Computed values

compound, space group, case, functional, remark, result
MgHfPtPd, "F-43m, #216", -, r2SCAN, -, density of states within about 0.4 eV of the Fermi level 0.500 states/eV per atom
BaFeRhP2, I-4m2, "neutral Ba vacancy, 25-atom cell", r2SCAN, -, density of states within about 0.4 eV of the Fermi level 0.353 states/eV per atom
Th3Pt4, "R-3, #148", "neutral Pt vacancy (site 3 of 3), 28-atom supercell", LDA, -, density of states within about 0.4 eV of the Fermi level 0.727 states/eV per atom
ordered InTa0.5Nb0.5N2, "P-6m2, #187", "C incorporated on the N sublattice (next to 3 In and 3 Nb), C doping level: 25%", r2SCAN, -, density of states within about 0.4 eV of the Fermi level 0.353 states/eV per atom
MgNi3B, "Pm-3m, #221", -, r2SCAN, "doubtful: the average over energy may be far from the value at the Fermi level itself, and can even change the other way", density of states within about 0.4 eV of the Fermi level 0.537 states/eV per atom
La3Ga, "P6_3/mmc, #194", "Al incorporated on the Ga sublattice, site fraction 1/6", MS1, -, density of states within about 0.4 eV of the Fermi level 1.003 states/eV per atom
WMoCuAl9, P312, -, mBEEF, -, density of states within about 0.4 eV of the Fermi level 0.453 states/eV per atom
Fe7Co2PtNi4, P2/m, -, PBEsol, doubtful: it relaxed to a cell whose proportions differ from the given one's by over 8%, density of states within about 0.4 eV of the Fermi level 1.067 states/eV per atom; spin polarisation near the Fermi level -21.71 %; largest spin moment on one atom 2.643 μB